With DFT (LDA), we obtain for cristobalite-like boron orthophosphate ((001)-plane biaxial strain: +1.5%, cell clamped out of plane) an electron effective mass m* of 0.67 mₑ.
With rSCAN, we obtain for Li₂CN₂ (dilithium cyanamide) [I4/mmm, No. 139] an electron effective mass m* of 0.73 mₑ.
Calculations on cassiterite (tin(IV) oxide) (-0.8% equibiaxial strain in (001)) with PBE+rVV10L yield an electron effective mass m* of 0.18 mₑ. Experiment gives unstrained SnO2 (P42/mnm) an electron mass of 0.3 m_e (density-of-states).
Calculations on YScGaN₃ [P3m1, No. 156] (-2.25% equibiaxial strain in (0001)) with DFT (LDA) yield an electron effective mass m* of 0.34 mₑ.
Calculations on zinc-blende GaAs [F-43m] (-1.5% biaxial strain in the (111) plane) with DFT-PBEsol yield an electron effective mass m* of 0.03 mₑ. Experiment gives unstrained GaAs (cubic, F-43m) an electron mass of 0.067 m_e (300 K).
Calculations on famatinite-type InGa₃P₄ [I4̄2m, No. 121] with DFT-PBEsol (remark: doubtful) yield an electron effective mass m* of 0.11 mₑ.
Calculations on rock salt lead monosulfide with TASK yield an electron effective mass m* of 0.21 mₑ. In the lab, PbS (Fm-3m) shows an electron mass of 0.16 m_e (halite, density-of-states).
Calculations on YGaN2 [P-4m2] (+1.5% biaxial strain in the (110) plane, other dimensions held) with DFT-PBE yield an electron effective mass m* of 0.22 mₑ.
Calculations on zinc blende cadmium(II) telluride [F4̄3m, No. 216] (+1% equibiaxial strain in (001)) with GLLB-SC yield an electron effective mass m* of 0.08 mₑ. Experimentally, unstrained CdTe (F-43m) has an electron mass of 0.096 m_e (298 K, density-of-states).
Calculations on CaMg₂Sb₂ [P3̄m1, No. 164] (P = 2 GPa) with GLLB-SC yield an electron effective mass m* of 0.33 mₑ.
Calculations on O3-NaCoO2 [R-3m] with DFT (LDA) yield an electron effective mass m* of 1.05 mₑ.
Calculations on AlB₂N₂P [I4̄m2, No. 119] with DFT (LDA) yield an electron effective mass m* of 0.34 mₑ.